Compound & Space group & Case & Functional & Calculated E$_g$ (direct) [eV] \\
\hline
ZnSnPAs & I2$_1$2$_1$2$_1$ & -1% (001) biaxial strain & DFT (PBE) & 0.174 \\
K$_4$AgAuSbAs & Cm & -0.75% (001) biaxial strain & B3PW91 & 2.116 \\
cotunnite-type barium dihydride & - & +2.4% strain along [100], no Poisson relaxation & DFT (PBEsol) & 3.188 \\
ZrGeSi$_4$N$_8$ & Pm & +3% strain along [001], no Poisson relaxation & DFT-LDA & 2.176 \\
BaPbZr$_2$O$_6$ & I4mm & uniaxially strained by +1% along [100] & HSE06@PBE & 5.231 \\
K2MgO2 & Immm & - & DFT (PBE) & 1.130 \\
YScB2O6 & R-3 & +2% biaxial strain in the (0001) plane & r2SCAN meta-GGA & 5.036 \\
TiSnS$_4$ & P3m1 & +1% (0001) biaxial strain & SCAN & 0.750 \\